Relaxed structures from a DFT study of these cases:
- C on Ga's site with added H near the interface of Al2O3 on GaN(0001)
- C on Ga's site near the interface of Al2O3 on GaN(0001)

They can include metastable forms and reference structures, such as a clean host or a free molecule. Learned potentials proposed many of the starting structures, and made any amorphous part.

A periodic cell (Al52CGa74H4N75O79, charge -1), relaxed in r2SCAN:
285
Lattice="11.4785 0 0 -0.4415 11.47 0 -0.3313 -0.3754 23.6772" pbc="T T T"
N 7.863 5.495 0.035
N 0.795 10.093 0.028
N 8.744 2.458 0.104
N 2.529 4.003 0.086
N 10.955 4.787 0.103
N 6.966 8.554 0.142
N 6.543 0.178 0.221
N 0.34 1.694 0.177
N 4.755 6.261 0.15
N 1.691 7.064 0.237
N 3.913 9.37 0.176
N 10.048 7.832 0.284
N 9.151 10.888 0.27
Ga 5.163 1.485 0.672
Ga 2.162 2.193 0.7
Ga 7.359 3.736 0.671
Ga 4.315 4.472 0.746
Ga 2.551 10.629 0.728
Ga 8.304 0.736 0.842
Ga 10.478 3.015 0.757
Ga 1.223 5.244 0.783
Ga 9.581 6.002 0.787
Ga 6.558 6.75 0.76
Ga 3.493 7.575 0.793
Ga 0.347 8.36 0.814
Ga 5.677 9.833 0.812
Ga 10.963 11.345 0.774
Ga 8.687 9.084 0.871
N 5.196 1.454 2.66
N 2.118 2.212 2.668
N 10.508 2.983 2.71
N 7.403 3.736 2.67
N 4.315 4.498 2.707
N 1.233 5.268 2.723
N 9.619 6.019 2.735
N 6.541 6.794 2.718
N 3.456 7.574 2.728
N 0.367 8.344 2.749
N 5.663 9.869 2.748
N 2.558 10.64 2.688
N 10.956 11.395 2.715
N 8.296 0.704 2.767
N 8.73 9.102 2.791
Ga 3.443 0.953 3.336
Ga 5.648 3.227 3.335
Ga 4.774 6.281 3.346
Ga 3.883 9.37 3.349
Ga 6.519 0.198 3.365
Ga 0.359 1.713 3.354
Ga 8.736 2.494 3.37
Ga 2.556 3.987 3.354
Ga 10.949 4.759 3.377
Ga 7.849 5.506 3.353
Ga 1.694 7.048 3.352
Ga 10.064 7.809 3.358
Ga 6.964 8.577 3.392
Ga 0.808 10.141 3.36
Ga 9.188 10.896 3.383
N 6.534 0.201 5.311
N 3.44 0.968 5.293
N 0.357 1.717 5.313
N 8.752 2.481 5.325
N 5.652 3.243 5.293
N 2.547 4.002 5.312
N 10.95 4.764 5.33
N 7.86 5.526 5.302
N 4.775 6.3 5.295
N 1.7 7.046 5.288
N 10.076 7.818 5.301
N 6.978 8.597 5.33
N 3.887 9.378 5.296
N 0.809 10.156 5.293
N 9.198 10.896 5.328
Ga 4.321 4.517 5.932
Ga 6.542 6.804 5.948
Ga 3.459 7.588 5.922
Ga 0.385 8.351 5.855
Ga 8.759 9.104 5.947
Ga 2.573 10.658 5.945
Ga -0.078 -0.062 5.976
Ga 8.306 0.692 5.973
Ga 5.202 1.466 5.956
Ga 2.113 2.225 5.981
Ga 10.517 2.983 5.99
Ga 7.417 3.748 5.959
Ga 1.231 5.281 5.971
Ga 9.618 6.038 5.955
Ga 5.655 9.887 5.952
N 0.435 8.374 7.754
N -0.061 -0.073 7.936
N 8.321 0.667 7.923
N 5.19 1.471 7.9
N 2.1 2.241 7.944
N 10.525 2.981 7.948
N 7.423 3.746 7.901
N 4.307 4.537 7.874
N 1.209 5.309 7.944
N 9.609 6.058 7.91
N 6.544 6.821 7.881
N 3.462 7.613 7.868
N 8.794 9.087 7.89
N 5.665 9.902 7.889
N 2.582 10.674 7.893
Ga 10.178 7.834 8.424
Ga 5.634 3.26 8.517
Ga 4.774 6.327 8.499
Ga 1.7 7.114 8.464
Ga 7.005 8.618 8.514
Ga 3.904 9.399 8.536
Ga 0.836 10.117 8.496
Ga 6.532 0.22 8.569
Ga 3.432 0.975 8.593
Ga 0.351 1.693 8.645
Ga 8.745 2.458 8.56
Ga 2.554 4.033 8.568
Ga 10.892 4.787 8.612
Ga 7.84 5.541 8.581
Ga 9.214 10.854 8.606
N 10.82 8.107 10.199
N 5.572 3.265 10.436
N 4.704 6.375 10.418
N 7.006 8.658 10.419
N 6.503 0.271 10.515
N 3.353 0.961 10.548
N 8.738 2.429 10.492
N 2.507 4.117 10.525
N 7.711 5.482 10.509
N 1.58 7.371 10.502
C 0.547 8.43 10.52
N 3.91 9.437 10.473
N 0.912 9.841 10.513
N 9.236 10.762 10.535
N 0.336 1.609 10.634
N 10.806 4.813 10.562
Ga 1.089 5.421 11.03
Ga 7.362 3.69 11.062
Ga 4.334 4.601 11.08
Ga 6.489 6.887 11.067
Ga 3.459 7.69 11.11
Ga 8.944 8.824 11.101
Ga 5.707 9.926 11.061
Ga 8.333 0.607 11.183
Ga 5.13 1.53 11.182
Ga 2.082 2.294 11.218
Ga 10.463 2.969 11.151
Ga 2.579 10.62 11.228
Ga 9.378 6.218 11.345
Ga -0.507 11.174 11.275
H 8.364 0.573 12.715
O 1.062 5.132 12.848
O 6.591 7.419 12.827
O 4.784 1.965 12.947
O 7.296 3.352 12.892
O 4.75 4.794 12.918
O 3.855 7.511 12.9
O 5.368 9.975 12.876
O 9.12 8.996 12.97
O 1.817 2.557 13.062
O 10.371 3.044 13.084
O -0.167 10.746 13.062
O 2.599 10.893 13.099
O 8.89 6.035 13.259
O 0.2 7.895 13.576
Al 8.177 7.676 13.679
Al 5.59 3.329 13.751
Al 0.462 3.673 13.811
Al 5.317 8.355 13.81
Al 8.718 2.925 13.898
Al 3.994 6.066 13.939
Al 4.204 10.849 13.917
Al 10.642 9.255 14.016
Al 0.802 6.407 14.05
Al 1.603 -0.213 14.315
Al 2.8 2.497 14.559
O 8.629 1.335 14.745
O 2.425 6.153 14.824
O -0.34 5.19 14.859
O 6.96 8.603 14.882
O 5.491 0.458 15.007
O 4.102 3.655 15.017
Al 9.249 5.711 14.997
O 4.246 9.395 14.966
O 0.357 0.908 15.078
O 5.087 6.852 15.052
O 2.98 0.853 15.249
O 9.467 7.558 15.197
O 9.489 10.236 15.227
O 6.598 2.962 15.254
O 8.936 3.972 15.261
O 0.801 9.864 15.349
Al 10.122 0.505 15.351
O 1.325 3.222 15.408
Al 6.995 1.155 15.575
O 7.463 5.878 15.823
Al 7.997 9.611 15.939
Al 6.485 7.312 16.151
Al 7.419 4.16 16.367
Al 4.459 0.842 16.488
O 7.257 11.076 16.524
Al 0.599 1.957 16.62
Al -0.192 4.985 16.638
Al 2.391 6.457 16.56
Al 4.029 9.132 16.648
Al 4.34 3.963 16.752
O 10.32 1.352 16.875
O 2.535 8.196 16.874
Al 0.987 9.192 16.918
O 9.721 5.784 17.028
O 0.749 6.351 17.005
Al 9.577 7.579 17.048
O 6.124 1.399 17.203
O 7.942 8.308 17.162
O 3.808 2.371 17.298
O 5.899 4.458 17.446
O 5.282 8.03 17.358
O 10.791 8.841 17.443
O 3.932 10.737 17.442
O -0.105 3.484 17.546
O 3.253 5.215 17.471
O 8.484 3.765 17.837
Al 9.579 2.423 18.035
Al 7.148 0.334 18.051
O 1.489 1.378 18.109
O 1.569 9.868 18.523
Al 9.049 5.317 18.722
O 8.482 1.152 18.761
Al 3.296 2.318 18.98
O 9.691 7.214 19.045
Al 5.055 7.66 19.072
Al 10.264 9.265 19.116
Al 1.514 -0.014 19.222
Al 5.879 4.619 19.25
O 5.892 10.757 19.219
Al 4.071 10.644 19.336
O -0.637 10.988 19.316
Al 0.291 3.427 19.409
O 2.112 3.66 19.354
Al 2.915 5.305 19.387
O 3.74 8.801 19.446
O 8.682 10.099 19.373
O 10.552 2.152 19.541
O 10.69 4.923 19.515
O 4.639 6.002 19.482
O 1.677 6.633 19.501
O 3.385 0.606 19.606
Al 9.845 0.462 19.679
O 4.786 3.254 19.709
O 7.526 5.2 19.732
Al 1.937 8.437 19.664
Al -0.192 6.649 19.816
Al 7.103 9.656 19.839
O 6.491 8.064 19.937
O 0.114 8.492 20.093
O 1.566 -0.269 21.149
O 0.533 3.584 21.331
O 3.031 5.116 21.316
O 3.977 10.627 21.319
O 9.307 0.612 21.415
O 6.722 2.067 21.356
O 5.804 4.754 21.536
O 2.036 8.659 21.483
O 3.395 2.274 21.572
Al 5.23 2.922 21.571
O 8.954 3.845 21.584
O 10.798 6.318 21.57
O 7.222 9.748 21.618
Al 3.161 0.453 21.674
Al 7.601 5.123 21.656
O 8.022 6.913 21.732
O 4.827 7.64 21.75
O 10.018 9.257 21.743
Al 0.466 9.592 21.756
Al 8.345 2.12 21.89
Al 2.228 3.626 21.879
Al 10.605 4.514 21.886
Al 6.628 8.06 21.88
Al 4.474 5.889 21.958
Al 3.668 9.007 21.997
Al 9.632 7.52 22.133
Al 8.745 10.463 22.129
H -0.007 1.307 22.832
H 6.245 -0.22 22.877
H 1.351 6.713 22.894
N 3.096 0.512 23.65
N 5.262 2.864 23.652

A periodic cell (Al52CGa74H4N75O79, net moment 1 μB), relaxed in r2SCAN:
285
Lattice="11.4785 0 0 -0.4415 11.47 0 -0.3313 -0.3754 23.6772" pbc="T T T"
N 7.857 5.503 0.043
N 0.794 10.092 0.04
N 8.736 2.464 0.118
N 2.523 4.012 0.067
N 10.95 4.79 0.128
N 6.536 0.175 0.236
N 0.332 1.695 0.192
N 4.747 6.269 0.182
N 6.958 8.558 0.156
N 3.901 9.365 0.19
N 1.681 7.065 0.255
N 10.04 7.837 0.295
N 9.152 10.899 0.283
Ga 5.157 1.488 0.672
Ga 2.157 2.203 0.697
Ga 7.349 3.746 0.684
Ga 2.545 10.632 0.747
Ga 10.471 3.015 0.778
Ga 4.307 4.47 0.755
Ga 1.224 5.245 0.803
Ga 9.571 6.009 0.81
Ga 6.554 6.756 0.786
Ga 3.477 7.576 0.828
Ga 0.339 8.361 0.835
Ga 5.665 9.831 0.834
Ga 10.964 11.343 0.799
Ga 8.295 0.737 0.857
Ga 8.68 9.092 0.888
N 5.188 1.447 2.663
N 2.112 2.21 2.668
N 10.497 2.98 2.727
N 7.394 3.737 2.684
N 4.304 4.495 2.72
N 1.224 5.266 2.747
N 6.529 6.791 2.748
N 2.546 10.626 2.709
N 10.95 11.379 2.74
N 8.285 0.695 2.783
N 9.608 6.02 2.761
N 3.434 7.564 2.762
N 0.352 8.333 2.769
N 8.72 9.093 2.81
N 5.65 9.855 2.77
Ga 3.433 0.944 3.338
Ga 5.638 3.22 3.34
Ga 6.505 0.186 3.375
Ga 0.353 1.705 3.354
Ga 8.722 2.488 3.379
Ga 2.545 3.981 3.369
Ga 10.938 4.756 3.397
Ga 7.839 5.504 3.38
Ga 4.76 6.277 3.373
Ga 1.67 7.046 3.399
Ga 10.056 7.807 3.397
Ga 6.959 8.572 3.425
Ga 3.872 9.356 3.38
Ga 0.797 10.117 3.396
Ga 9.175 10.884 3.404
N 6.516 0.175 5.324
N 3.43 0.945 5.293
N 0.346 1.701 5.306
N 8.734 2.466 5.335
N 5.645 3.228 5.301
N 2.536 3.989 5.33
N 7.849 5.52 5.337
N 4.754 6.294 5.331
N 1.659 7.041 5.346
N 10.065 7.806 5.347
N 3.876 9.345 5.329
N 0.79 10.113 5.332
N 9.177 10.87 5.35
N 10.936 4.754 5.354
N 6.976 8.584 5.372
Ga 4.315 4.5 5.937
Ga 11.387 -0.08 5.973
Ga 8.286 0.673 5.972
Ga 5.191 1.448 5.953
Ga 2.103 2.197 5.971
Ga 10.504 2.962 5.98
Ga 7.406 3.738 5.969
Ga 1.218 5.264 6.003
Ga 9.612 6.032 5.993
Ga 6.524 6.795 5.976
Ga 3.417 7.565 5.974
Ga 0.348 8.333 5.981
Ga 8.758 9.081 6.006
Ga 5.639 9.864 5.981
Ga 2.557 10.632 5.957
N -0.091 -0.084 7.902
N 8.29 0.651 7.925
N 5.193 1.453 7.897
N 2.098 2.192 7.93
N 10.505 2.948 7.936
N 7.416 3.742 7.924
N 4.314 4.511 7.883
N 6.523 6.811 7.927
N 3.385 7.565 7.937
N 0.361 8.35 7.921
N 5.647 9.865 7.933
N 2.571 10.634 7.881
N 1.2 5.265 7.985
N 9.611 6.038 7.957
N 8.799 9.057 7.975
Ga 8.731 2.435 8.548
Ga 5.633 3.231 8.519
Ga 2.567 3.973 8.529
Ga 4.739 6.306 8.512
Ga 3.86 9.361 8.549
Ga 6.511 0.195 8.578
Ga 3.44 0.919 8.572
Ga 0.339 1.657 8.613
Ga 10.884 4.729 8.594
Ga 7.838 5.535 8.579
Ga 1.613 7.08 8.602
Ga 10.153 7.788 8.634
Ga 6.999 8.606 8.55
Ga 0.814 10.141 8.604
Ga 9.211 10.871 8.58
N 4.686 6.351 10.44
N 6.486 0.24 10.535
N 3.459 0.932 10.518
N 8.715 2.418 10.489
N 5.627 3.26 10.456
N 2.599 3.955 10.488
N 7.793 5.547 10.548
N 7.066 8.641 10.487
N 3.862 9.36 10.485
N 0.868 10.211 10.452
N 9.238 10.859 10.524
N 0.321 1.645 10.592
N 10.825 4.685 10.575
N 1.416 7.035 10.647
N 10.378 7.642 10.658
Ga 1.172 5.111 10.998
Ga 2.118 2.151 11.109
Ga 10.45 2.874 11.138
Ga 7.392 3.709 11.053
Ga 4.358 4.56 11.069
Ga 6.46 6.875 11.091
Ga 3.36 7.63 11.126
Ga 8.903 9.078 11.11
Ga 5.647 9.905 11.091
Ga 8.29 0.626 11.197
Ga 5.141 1.527 11.194
Ga 2.518 10.608 11.178
Ga 9.528 5.967 11.326
C 0.249 7.687 11.295
Ga -0.458 11.218 11.254
H 8.333 0.564 12.731
O 0.218 7.449 12.677
O 1.144 4.771 12.83
O 7.316 3.337 12.876
O 4.803 4.804 12.904
O 6.518 7.389 12.86
O 3.831 7.529 12.905
O 9.048 8.939 12.94
O 5.29 10.027 12.893
O 4.675 2.006 13.003
O 1.87 2.201 12.962
O 10.41 2.905 13.102
O -0.314 10.68 13.098
O 2.526 10.783 13.078
O 8.979 6.127 13.157
Al 0.611 3.291 13.701
Al 8.082 7.661 13.682
Al 5.626 3.35 13.761
Al 0.859 6.197 13.798
Al 5.248 8.428 13.816
Al 8.736 2.911 13.908
Al 4.036 6.073 13.899
Al 4.104 10.937 13.992
Al 10.418 9.306 14.134
Al 3.048 2.278 14.328
Al 1.097 11.028 14.259
O 2.406 6.164 14.696
O 8.669 1.353 14.785
O -0.289 5.366 14.861
Al 9.364 5.774 14.922
O 6.923 8.64 14.862
O 5.591 0.494 15.001
O 4.153 3.6 14.976
O 4.252 9.457 14.999
O 5.028 6.864 15.094
O 9.603 7.69 15.092
O 0.613 9.435 15.127
O 0.474 0.679 15.238
O 3.168 0.654 15.16
O 1.477 3.027 15.241
O 6.677 3.002 15.228
O 8.974 4.064 15.171
O 9.368 10.316 15.249
Al 10.177 0.555 15.395
Al 7.048 1.203 15.611
O 7.519 5.986 15.662
Al 7.896 9.669 15.959
Al 6.46 7.336 16.137
Al 7.457 4.262 16.277
Al 2.473 6.539 16.428
Al 4.538 0.86 16.503
Al 0.724 2.038 16.605
Al -0.106 5.23 16.643
O 7.225 11.117 16.597
Al 4.313 3.974 16.703
Al 4.086 9.21 16.689
O 10.386 1.619 16.779
O 0.762 6.751 16.844
O 2.647 8.239 16.787
Al 0.907 8.84 16.82
O 9.741 5.88 16.959
Al 9.547 7.652 17.04
O 7.912 8.305 17.099
O 6.164 1.492 17.222
O 3.815 2.374 17.27
O 0.212 3.707 17.449
O 5.899 4.544 17.35
O 3.181 5.231 17.372
O 5.323 8.084 17.368
O 10.689 8.942 17.416
O 4.017 10.793 17.492
O 8.506 3.864 17.757
Al 9.517 2.48 18.009
Al 7.125 0.396 18.105
O 1.541 1.42 18.115
O 1.51 9.793 18.409
O 8.511 1.197 18.737
Al 9.052 5.393 18.701
Al 3.295 2.317 18.961
O 9.659 7.235 19.012
Al 1.553 -0.048 19.142
Al 5.061 7.692 19.076
Al 10.28 9.359 19.101
Al 5.88 4.642 19.18
Al 0.336 3.521 19.332
O 5.918 10.824 19.293
O -0.623 11.07 19.271
O 10.574 2.257 19.435
O 2.165 3.692 19.374
O 10.709 4.992 19.41
Al 2.914 5.347 19.369
O 4.633 6.018 19.392
O 1.645 6.654 19.441
O 3.735 8.831 19.427
O 8.692 10.153 19.381
Al 4.108 10.665 19.391
O 3.391 0.594 19.596
Al 1.924 8.461 19.635
Al 9.885 0.549 19.681
O 4.821 3.263 19.665
O 7.52 5.214 19.701
Al -0.225 6.692 19.827
O 6.49 8.112 19.945
Al 7.124 9.697 19.876
O 0.089 8.52 20.076
O 1.578 -0.297 21.115
O 6.733 2.089 21.343
O 0.528 3.648 21.289
O 3.037 5.163 21.303
O 3.973 10.624 21.338
O 9.341 0.661 21.409
O 3.4 2.289 21.545
Al 5.237 2.943 21.548
O 5.794 4.78 21.536
O 2.027 8.642 21.465
O 8.958 3.867 21.578
O 10.764 6.322 21.557
O 7.246 9.768 21.646
Al 3.149 0.459 21.673
Al 7.591 5.14 21.651
O 8.01 6.928 21.728
O 4.822 7.644 21.741
Al 2.23 3.655 21.845
O 10.026 9.275 21.755
Al 0.471 9.594 21.77
Al 8.343 2.148 21.912
Al 10.604 4.523 21.926
Al 6.624 8.08 21.897
Al 4.471 5.901 22.002
Al 3.65 9.002 22.013
Al 9.617 7.537 22.148
Al 8.769 10.497 22.14
H -0.026 1.301 22.848
H 6.241 -0.233 22.892
H 1.353 6.717 22.912
N 3.086 0.515 23.648
N 5.257 2.87 23.65

A periodic cell (Al52CGa74H4N75O79, charge -1), relaxed in r2SCAN:
285
Lattice="11.4785 0 0 -0.4415 11.47 0 -0.3313 -0.3754 23.6772" pbc="T T T"
N 7.866 5.491 0.031
N 0.796 10.091 0.029
N 8.746 2.452 0.098
N 2.528 3.999 0.091
N 10.958 4.783 0.107
N 4.757 6.259 0.145
N 6.971 8.552 0.137
N 6.544 0.174 0.219
N 0.341 1.688 0.179
N 1.692 7.061 0.235
N 3.914 9.367 0.176
N 10.052 7.827 0.276
N 9.154 10.885 0.27
Ga 5.162 1.482 0.669
Ga 2.162 2.189 0.702
Ga 7.361 3.732 0.663
Ga 4.318 4.47 0.742
Ga 2.55 10.624 0.731
Ga 8.305 0.731 0.839
Ga 10.479 3.009 0.753
Ga 1.225 5.243 0.787
Ga 9.583 5.999 0.785
Ga 6.56 6.748 0.754
Ga 3.494 7.572 0.792
Ga 0.349 8.358 0.813
Ga 5.678 9.829 0.808
Ga 10.966 11.338 0.78
Ga 8.691 9.079 0.867
N 5.193 1.449 2.659
N 2.118 2.209 2.671
N 10.509 2.976 2.708
N 7.402 3.731 2.664
N 4.314 4.496 2.705
N 1.234 5.27 2.728
N 9.618 6.014 2.733
N 6.537 6.793 2.713
N 3.448 7.57 2.732
N 0.361 8.338 2.748
N 5.66 9.866 2.745
N 2.55 10.633 2.696
N 10.959 11.385 2.723
N 8.295 0.699 2.767
N 8.728 9.099 2.788
Ga 3.44 0.947 3.336
Ga 5.647 3.223 3.328
Ga 7.845 5.503 3.344
Ga 4.771 6.28 3.343
Ga 3.88 9.367 3.348
Ga 6.517 0.194 3.36
Ga 0.36 1.705 3.353
Ga 8.736 2.491 3.363
Ga 2.554 3.986 3.352
Ga 10.95 4.754 3.372
Ga 1.684 7.051 3.367
Ga 10.06 7.805 3.359
Ga 6.962 8.575 3.388
Ga 0.803 10.124 3.378
Ga 9.187 10.891 3.383
N 6.53 0.197 5.31
N 3.433 0.959 5.296
N 0.36 1.706 5.313
N 8.753 2.481 5.32
N 5.648 3.237 5.29
N 2.546 4.002 5.312
N 10.955 4.756 5.323
N 7.849 5.523 5.291
N 4.767 6.302 5.294
N 1.677 7.057 5.31
N 10.056 7.81 5.297
N 6.97 8.598 5.327
N 3.881 9.377 5.296
N 0.797 10.124 5.318
N 9.198 10.895 5.33
Ga 5.196 1.461 5.949
Ga 7.415 3.748 5.946
Ga 4.319 4.517 5.923
Ga 9.614 6.027 5.942
Ga 6.538 6.806 5.939
Ga 3.445 7.59 5.922
Ga 0.336 8.331 5.923
Ga 5.647 9.884 5.95
Ga 2.562 10.647 5.95
Ga -0.074 -0.073 5.98
Ga 8.303 0.692 5.959
Ga 2.114 2.225 5.978
Ga 10.522 2.975 5.979
Ga 1.231 5.284 5.975
Ga 8.752 9.1 5.952
N 0.317 8.328 7.846
N -0.043 -0.088 7.943
N 8.315 0.682 7.913
N 5.184 1.469 7.897
N 2.108 2.246 7.944
N 10.541 2.962 7.941
N 7.42 3.747 7.891
N 4.312 4.541 7.868
N 1.221 5.316 7.949
N 9.606 6.011 7.873
N 6.545 6.828 7.881
N 3.442 7.618 7.864
N 8.769 9.107 7.884
N 5.649 9.906 7.895
N 2.561 10.66 7.897
Ga 8.752 2.469 8.538
Ga 5.637 3.261 8.498
Ga 4.766 6.337 8.477
Ga 1.669 7.144 8.504
Ga 6.996 8.631 8.504
Ga 3.886 9.396 8.533
Ga 0.823 10.052 8.53
Ga 6.529 0.223 8.557
Ga 3.426 0.965 8.584
Ga 0.37 1.676 8.638
Ga 2.56 4.042 8.561
Ga 10.913 4.774 8.573
Ga 7.851 5.542 8.552
Ga 10.059 7.781 8.579
Ga 9.219 10.875 8.561
N 5.615 3.288 10.418
N 4.743 6.383 10.4
N 6.994 8.684 10.43
N 6.513 0.28 10.511
N 3.373 0.978 10.549
N 8.761 2.467 10.475
N 2.543 4.132 10.526
N 10.891 4.769 10.538
N 7.791 5.529 10.504
N 1.586 7.376 10.498
N 10.009 7.717 10.453
N 3.892 9.435 10.48
N 0.896 9.767 10.506
N 9.272 10.867 10.508
N 0.381 1.6 10.641
Ga 7.393 3.731 11.046
Ga 1.156 5.444 11.041
Ga 8.833 9.056 11.034
Ga 10.506 2.942 11.134
Ga 4.367 4.611 11.065
Ga 6.515 6.888 11.055
Ga 3.5 7.67 11.125
C 0.867 8.478 11.142
Ga 5.682 9.942 11.058
Ga 8.334 0.67 11.161
Ga 5.155 1.557 11.175
Ga 2.113 2.321 11.227
Ga 2.59 10.648 11.233
Ga 9.536 6.068 11.251
Ga -0.45 11.173 11.288
H 8.383 0.605 12.694
O 6.592 7.371 12.825
O 4.825 2.008 12.927
O 7.334 3.384 12.874
O 4.793 4.804 12.888
O 1.02 5.258 12.861
O 3.842 7.447 12.914
O 9.07 8.956 12.888
O 5.354 9.931 12.869
O 1.84 2.684 13.058
O 10.391 3.072 13.056
O 9.023 6.106 13.118
O -0.165 10.745 13.094
O 2.607 10.937 13.094
Al 5.631 3.36 13.726
Al 8.152 7.66 13.67
Al 0.452 3.75 13.808
Al 5.294 8.307 13.816
Al 8.746 2.905 13.864
Al 10.539 9.286 13.915
Al 4.204 10.803 13.918
Al 3.992 5.994 13.984
Al 0.817 6.479 14.136
O 0.227 8.037 14.149
Al 1.647 -0.123 14.35
Al 2.796 2.628 14.576
O 8.636 1.333 14.732
O -0.355 5.217 14.854
Al 9.252 5.707 14.929
O 2.426 6.137 14.874
O 6.932 8.609 14.863
O 5.49 0.428 14.985
O 0.332 0.994 15.011
O 4.104 3.8 15.007
O 4.226 9.356 14.957
O 5.089 6.832 15.051
O 3.002 0.999 15.216
O 6.586 2.955 15.24
O 8.941 3.975 15.207
O 9.34 7.532 15.155
O 9.495 10.224 15.178
Al 10.131 0.502 15.338
O 1.305 3.295 15.422
Al 6.99 1.143 15.556
O 1.131 10.179 15.596
O 7.443 5.855 15.734
Al 7.99 9.595 15.917
Al 6.485 7.3 16.139
Al 7.433 4.157 16.342
Al 4.449 0.853 16.462
O 7.278 11.073 16.502
Al 0.604 1.949 16.608
Al -0.213 4.944 16.629
Al 2.373 6.427 16.615
Al 3.995 9.122 16.644
Al 4.374 3.998 16.762
O 10.339 1.285 16.889
O 2.527 8.156 16.934
O 9.7 5.776 16.99
Al 9.577 7.568 17.015
Al 1.03 9.227 16.958
O 0.749 6.255 17.092
O 7.939 8.298 17.145
O 6.127 1.386 17.178
O 3.833 2.4 17.274
O 5.277 8.028 17.346
O 5.934 4.479 17.449
O 10.809 8.83 17.397
O 3.927 10.741 17.424
O -0.15 3.44 17.535
O 3.284 5.215 17.506
O 8.5 3.746 17.8
Al 7.152 0.325 18.034
Al 9.6 2.403 18.021
O 1.515 1.387 18.099
O 1.597 9.863 18.582
Al 9.056 5.306 18.699
O 8.485 1.142 18.75
Al 3.279 2.316 18.944
O 9.702 7.205 19.007
Al 5.063 7.659 19.064
Al 10.278 9.25 19.084
Al 1.522 -0.011 19.224
O 5.894 10.75 19.202
O 2.103 3.657 19.346
Al 5.889 4.62 19.26
Al 4.064 10.641 19.322
O -0.628 10.977 19.293
Al 0.287 3.418 19.411
Al 2.93 5.291 19.405
O 8.691 10.083 19.355
O 10.558 2.133 19.542
O 10.693 4.912 19.49
O 4.654 6.005 19.504
O 1.698 6.622 19.532
O 3.756 8.796 19.462
O 3.39 0.615 19.601
Al 9.849 0.443 19.666
O 4.776 3.261 19.698
O 7.546 5.185 19.723
Al 1.949 8.423 19.682
Al -0.181 6.634 19.79
Al 7.109 9.653 19.83
O 6.5 8.06 19.93
O 0.111 8.474 20.081
O 1.56 -0.257 21.153
O 6.723 2.066 21.347
O 0.534 3.581 21.331
O 3.044 5.098 21.322
O 3.975 10.63 21.317
O 9.308 0.601 21.404
O 5.817 4.748 21.526
O 2.033 8.664 21.492
O 3.4 2.271 21.581
Al 5.228 2.918 21.56
O 8.961 3.836 21.584
O 10.795 6.304 21.551
O 7.23 9.745 21.61
Al 3.162 0.454 21.674
Al 7.614 5.118 21.65
O 8.028 6.91 21.725
O 10.027 9.255 21.744
O 4.834 7.642 21.754
Al 0.465 9.597 21.755
Al 8.347 2.111 21.881
Al 2.23 3.617 21.885
Al 10.608 4.508 21.892
Al 4.486 5.888 21.948
Al 6.634 8.058 21.873
Al 3.672 9.009 21.994
Al 9.641 7.514 22.123
Al 8.751 10.457 22.128
H -0.003 1.295 22.835
H 6.245 -0.223 22.875
H 1.352 6.71 22.892
N 5.264 2.861 23.649
N 3.096 0.508 23.654
